DFT results

Q: What does SevenNet-l3i5 (machine-learned potential) give for KMg2BO3F2 (space group R32)?
A: The lowest optical phonon at the zone centre (negative if imaginary) is -31.40 cm⁻¹.

Q: What does DFT (r2SCAN) give for Al4CuPtEu2 (space group Amm2, orthorhombic)?
A: The lowest optical phonon at the zone centre (negative if imaginary) is 75.89 cm⁻¹.